Simulation summary

CH3N(CH)CH3* → CH3N(CH)CH2* + H* step on the Ni-terminated δ-Ni2Si(100) slab (axes b < a < c); RPBE//rev-vdW-DF2; activation barrier relative to the adsorbed reactant: 0.92 eV